DFT results

ZrNaRbO3 (C2/c) was studied in r²SCAN + spin-orbit coupling, where its SOC-corrected r2SCAN band gap equals 4.47 eV.

Pt2AgS4 (Fd-3m) was studied in r2SCAN, where its n(Ag 4d) per atom summed over filled states equals 9.8, its band center ε_4d − EF of occupied Ag states equals -4.72 eV, its n(Pt 5d) per atom summed over filled states equals 8.3, its band center ε_5d − EF of occupied Pt states equals -4.97 eV, its n(S 3p) per atom summed over filled states equals 4.5 and its band center ε_3p − EF of occupied S states equals -5.07 eV.

protactinium mononitride (PaN) (Fm-3m) was studied in r2SCAN, where its absorptive part of the interband relative permittivity at 3 eV equals 5.0 and its absorptive part of the interband relative permittivity at 5 eV equals 10.

Within r²SCAN shifted to the HSE06 gap, AcTlK2O4 (P2/m) is found to have a computed onset–gap separation (E_onset − E_gap) of 0.53 eV, a photon energy hν at the 10 per micron onset of direct absorption of 3.53 eV, a 589 nm absorption coefficient due to k-conserving transitions of 0.00 per μm and a theoretical maximum power conversion efficiency of a 0.5 μm thick solar cell from direct absorption of 9.7 %.

VZnF5 (C2/c) was studied in r²SCAN+U, where its E_hull equals 35 meV atom⁻¹ and its volumetric mass density equals 4.02 g/cc.

AlAg6Mg5 (Immm) was studied in r2SCAN, where its cell volume per atom equals 17.6 Å3/atom.

Ir2WTa (P4/mmm) was studied in r2SCAN, where its unscreened plasma energy of the conduction electrons equals 7.45 eV, its smallest principal Drude plasma energy ħω_p equals 7.30 eV, its energy of the lowest-lying plasmon equals 14.28 eV, its solar-weighted absorptance of an optically thick sample equals 39 %, its luminous transmittance T_lum for a 10 nm thin film equals 17 % and its hyperbolic bandwidth equals 0.00 eV.

LaPt3Al2 (P6/mmm) was studied in r2SCAN, where its average partial charge on lanthanum by Bader partitioning equals 1.67 e, its average partial charge on platinum by Bader partitioning equals -1.87 e and its average partial charge on aluminum by Bader partitioning equals 1.97 e.